bare TiN(100), H2O adsorbed on a full inhibitor layer of butanethiol (bound by BuSH → C4H9S* + ½ H2; 5.6 per nm²), 1.78 nm² cell by r2SCAN+rVV10 (remark: includes a rearrangement of the surface) -> shortest distance from the molecule's O to the surface's Ti 2.08 Å, shortest distance from the molecule's H to the surface's S 1.89 Å, elongation of the molecule's most stretched O-H bond on adsorption 7 %, net Bader charge of the adsorbed molecule -0.07 e